Simulation summary

Pb<sub>3</sub>SSe<sub>2</sub> [Immm], (001) plane strained biaxially by +1.2% | PBE | longest S bond length in the first coordination shell 3.115 Å | strain along the (001) plane normal -0.857 %